DFT results

Q: What does r2SCAN meta-GGA give for WOsB2 (P-6m2)?
A: The bulk elastic modulus is 343 GPa.

Task: estimate the r2SCAN meta-GGA result for orthorhombic YAlSi (Cmcm, #63).
Answer: rigidity modulus 69 GPa and Young's modulus 166 GPa

In the lab, As2S3 (amorphous) shows a bulk modulus of 13 GPa (adiabatic).
Q: What does r2SCAN+rVV10 give for trigonal arsenic(III) sulfide (P-3m1, #164)?
A: The bulk elastic modulus is 43 GPa.

Q: What does r2SCAN meta-GGA give for tetragonal La4Nb4W5O27 (P4/mmm, #123) (remark: the magnetic order is undecided)?
A: The maximum on-site magnetic moment is 0.49 μB, the magnetization is 0.03 T, the magnitude of the spin polarisation of the Fermi-level density of states is 28 % and the E(lowest non-FM order) − E(FM) is 3 meV per magnetic atom.

Q: What does r2SCAN meta-GGA give for tetragonal V6W3Zn (P4/mmm, #123)?
A: The maximum on-site magnetic moment is 0.75 μB, the magnetization is 0.00 T, the magnitude of the spin polarisation of the Fermi-level density of states is 0.00 % and the E(lowest non-FM order) − E(FM) is -9 meV per magnetic atom.

Task: estimate the r2SCAN with the coupling to phonons result for hexagonal Mg6B2N (P-6m2, #187) (spin-orbit: if heavy).
Answer: linear specific heat coefficient γel (r2SCAN, incl. any SOC correction) 5.40 mJ/(mol K²)

Task: estimate the r2SCAN+rVV10 result for the (121) surface of Ti3Ru2OsP3 (Pnma).
Answer: work function φ 4.3 eV

Q: What does r2SCAN+U give for hexagonal molybdenum(VI) oxide (P6_3, #173)?
A: The bulk elastic modulus is 80 GPa.

In the lab, NbSi2 (P6222) shows a work function of 4.19 eV (298 K).
Task: estimate the r2SCAN meta-GGA result for a (101)-oriented C11b niobium disilicide surface (I4/mmm, #139).
Answer: work function φ 4.8 eV

Q: What does HSE06 hybrid DFT give for orthorhombic CH2BN (Pmm2, #25)?
A: The computed electronic band gap is 6.0 eV.

Task: estimate the rev-vdW-DF2 result for triclinic Be2B3C2N7 (P1, #1).
Answer: net magnetization 0.0 μ_B/atom

Task: estimate the r2SCAN meta-GGA result for monoclinic Sr2Rh4B3 (C2, #5).
Answer: ρ 7.07 g/cm^3, cohesive energy Ec 5.41 eV atom⁻¹ and density of states at the Fermi energy 0.246 per eV per atom

Q: What does r2SCAN+rVV10 give for orthorhombic Cs2SrCdBiAs (Pmc2_1, #26)?
A: The ρ is 5.84 g/cm^3, the E_hull (compound itself excluded from the hull) is 55 meV atom⁻¹ and the cohesive energy Ec is 2.46 eV atom⁻¹.

Q: What does r2SCAN meta-GGA give for monoclinic CsCuPTeSe2 (P2_1/c, #14)?
A: The net magnetization is 0.0 μ_B/atom.

Task: estimate the HSE06 hybrid DFT result for monoclinic Sc10O6Se9 (C2/m, #12).
Answer: computed minimum direct energy gap 2.29 eV

Task: estimate the r2SCAN meta-GGA result for hexagonal FeAl3N4 (P6_3mc, #186) (temperature: 300).
Answer: relative weight of four-phonon processes in the scattering of heat-conducting phonons at 300 K (r2SCAN Boltzmann transport) 2.5 %, phonon MFP at 50% of cumulative κL at 300 K from the Boltzmann transport equation with r2SCAN 374.5 nm and r2SCAN lattice thermal conductivity to linear CTE ratio κL/α at 300 K 39.22 MW/m